Computed values

According to PBE, a neutral Pt interstitial in Na2PtO2 (space group Immm) (under -1.2% of biaxial strain in the (001) plane, 35-atom cell, from the pure elements) has a formation energy of 4.01 eV. At the optB88-vdW level, the neutral germanium vacancy (next to 4 Si) in trigonal Ge3Si2Sn (space group #156) (24-site supercell, all Δμ = 0 relative to the elemental phases) (remark: doubtful: it includes the strain energy of another functional's geometry) shows a formation energy of 2.10 eV.